Calculations on a (0 1 0) slab of UReB$_{4}$ (Cmmm) (film 4.6 angstroms in thickness) with r2SCAN yield a surface energy of 2.8 J/m².

Calculations on a (1 1 0) slab of Ti$_{2}$CrAg (P4/mmm) (film 8.5 angstroms in thickness) with LDA (remark: doubtful: it includes the strain energy of another functional's geometry) yield a surface energy of 2.1 J/m².

With HSE06, we obtain for a (0 1 0) slab of ordered AgTe$_{0.5}$S$_{1.5}$ (Cc) (film 17.0 angstroms in thickness) a surface energy of 0.2 J/m².

With HISS+SOC, we obtain for a (1 0 0) slab of Ta$_{4}$CoSi (I422) (film 9.2 angstroms in thickness) (remark: doubtful: it includes the strain energy of another functional's geometry) a surface energy of 3.5 J/m².

With r2SCAN, we obtain for a (1 1 0) slab of NbIrCuAl (F$\bar{4}$3m) (film 8.7 angstroms in thickness) a surface energy of 2.1 J/m².

Calculations on a (1 0 0) slab of Ta$_{2}$Co$_{2}$Al (P4/mbm) (film 10.2 angstroms in thickness) with OFR2 (remark: doubtful: it includes the strain energy of another functional's geometry) yield a surface energy of 2.8 J/m².

Calculations on a (0 0 1) slab of magnesium titanium trioxide (MgTiO$_{3}$) (P$\bar{1}$) (film 10.1 angstroms in thickness) with sX-LDA (remark: doubtful: it includes the strain energy of another functional's geometry) yield a surface energy of 0.8 J/m².

With BEEF-vdW, we obtain for the (11-20) surface of Ba5Sr2 (R-3m) (10.2 Å film) (remark: doubtful: it includes the strain energy of another functional's geometry) a surface energy of 0.3 J/m².